Computed values

When a top Sc atom (originally bonded to 5 F) carrying 1 Cl (the surface has 1 F fewer) on ScF3(100) surface at its five-coordinated site (in-plane supercell area: 1.62 nm2) is calculated with r²SCAN+rVV10, the q_Bader(Sc) is 2.26 e, the Sc atom outward displacement is 0.00 angstrom, the minimum bond length of the Sc atom to the surface is 1.98 angstrom and the N_b(Sc–surface), remaining is 5.